Formula  Space group  Case  Method  Remark  Result
tetragonal copper iron selenide  P-42m  -  PBEsol+DMFT  -  largest long-lived d-shell local moment in the paramagnetic state 2.519 Bohr magnetons; largest unscreened (instantaneous) d-shell local moment 2.811 Bohr magnetons
Bi5SbS3Te6  -  neutral S vacancy (site 2 of 3) in a sheet, 30-atom cell  DFT-LDA  doubtful: the cells may differ in a second way, such as a distortion that only some of them made, so their differences needn't come from the stated change  ionisation energy 5.2 eV
rhombohedral CaMgO6Ti2  R3  Cu substituting for Mg, substituted fraction x = 1/4  DFT-LDA  -  total magnetization of the cell 1 Bohr magnetons; largest on-site spin moment 0.585 Bohr magnetons
trigonal PtS2Se2Ta  P3m1  neutral vacancy on the Ta sublattice, 24-atom simulation cell  r2SCAN+rVV10  -  density of states within about 0.4 eV of the Fermi energy 0.273 states/eV per atom
W4Mo  I4/m  (100) surface, 3.5 Å film  DFT (PBEsol)  -  work function 4.4 eV
Ga4BAs5  R3m  neutral Ga vacancy (site 1 of 4), 40-atom cell, from the pure elements  DFT (PBEsol)  doubtful: two programs disagree under PBEsol  E_form 2.4 eV
monoclinic BiCaO3  P21/c  (0 1 0)-oriented surface, 9.0 Å thick  HISS  -  ionisation energy 6.4 eV
orthorhombic MoSi2Zr3  Pmc21  Cr substituting for Mo, substituted fraction x = 1/4  PBEsol+DMFT  -  largest long-lived d-shell local moment in the paramagnetic state 1.339 Bohr magnetons; largest unscreened (instantaneous) d-shell local moment 2.526 Bohr magnetons